{"formula": "Ta2AlC", "sg": "#194", "case": "nitrogen trapped by the tantalum vacancy, N with 3 Al and 1 Ta neighbors", "xc": "r2SCAN+rVV10 on rescaled r2SCAN geometries", "remark": "not checked against measurements; a site further from the vacancy may bind it more", "binding energy of interstitial N to the vacancy (positive if they attract, without zero-point energy) [eV]": -0.77, "binding energy of interstitial N to the vacancy (positive if they attract, with zero-point energy from r2SCAN) [eV]": -0.77}